DFT results

ωB97M-V/SMD//B3LYP-D4 gives the intermediate in the aqueous cleavage of the In-P bond of In(OH)2(H2O)-PH2 (a cluster model of InP) by acid hydrolysis with H3O⁺ (no further explicit waters, etchant at 1 mol/L, hydrolysis; at this point: with the bond whole and no new group other than water on the metal) a Wiberg bond index (WBI) for the In-P bond to the departing group of 0.57, a partial charge on the central In from IAO population analysis of 1.52 e and an IAO charge on the leaving P of 0.23 e.
ωB97M-V/SMD//B3LYP-D4 gives the first transition state for oxidising the In-P bond of the cluster In(OH)2(H2O)-PH2 (modelling InP) with H2O2 in water (6 further explicit waters, etchant at 1 mol/L, multistep oxidation; at this point: In-O forms and 2 H transfers) a Wiberg bond index (WBI) for the In-P bond to the departing group of 0.85, a partial charge on the central In from IAO population analysis of 1.32 e, an IAO charge on the leaving P of -0.32 e and an In-O WBO (bond being formed) of 0.16.